Simulation summary

* Ca3Al2O6 (space group I4/mmm), (101) surface, 3.6 Å film: PBEsol ionization energy 5.53 eV
* Y₂NiZnO₆ (space group R3̄, no. 148), (112̄0) face, 5.4 Å thick layer: vdW-DF2 ionization energy 6.53 eV
* Sn₂PtS₆ (space group R3̄, no. 148), 2D form, 1-layer-thick film: sX-LDA ionization energy 7.38 eV
* SnPtS2Se2, sheet: r²SCAN+D3(BJ)-ATM (remark: doubtful) ionization energy 5.72 eV
* NaAsS2 (space group C2/c), (100) surface, 13.2 Å film: TASK ionization energy 5.10 eV
* Y2Se3 (space group R-3c), (10-11) surface, 5.9 Å film: MS0 ionization energy 5.38 eV
* K₂NaNbO₄ (space group I4̄, no. 82), (100) face, 5.7 Å thick layer: BEEF-vdW ionization energy 4.93 eV
* InGa4P2Sb3 (space group R3m), (11-20) surface, 8.4 Å film: LDA ionization energy 4.95 eV
* rhombohedral chromium triiodide, 2D form, N = 2 layers: vdW-DF2 ionization energy 5.79 eV
* SrAs₂O₆ (space group P6₃/mcm, no. 193), (101̄1) face, 7.9 Å thick layer: HSE03 ionization energy 8.03 eV
* GaP (space group P42/mnm), (001) surface, 7.7 Å film: PBEsol+D3 ionization energy 5.51 eV; vs experiment: GaP (F-43m): ionisation energy = 6.01 eV
* AuGaTe₂ (space group Ibam, no. 72), 2D form, 1-layer-thick film: rev-vdW-DF2 ionization energy 5.43 eV